Computed values

Formula  Case  Theory  Remark  Activation energy for molecular desorption from the Arrhenius equation at 250 °C [eV]  log10 of the desorption prefactor of the molecularly adsorbed species in s⁻¹ at 250 °C  log10 of the rate coefficient for molecular desorption in s⁻¹ at 150 °C  log10 of the rate coefficient for molecular desorption in s⁻¹ at 250 °C
methylated amorphous SiO2 (a model of SiOCH), with 2.8 Si-CH3 and 1.4 OH per nm²  tricarbonyl(trimethylenemethane)ruthenium adsorbed on a full inhibitor layer of butyl(dimethylamino)dimethylsilane (bound by SiMe2(nBu)(NMe2) + H* → SiC6H15* + C2H7N; 0.7 per nm²), 1.45 nm² cell  transition-state theory on r2SCAN+rVV10  not checked against measurements; one patch of a glass that a learned potential made; the slab may have a lower form; with estimated vibrations  0.53  17.6  11.2  12.5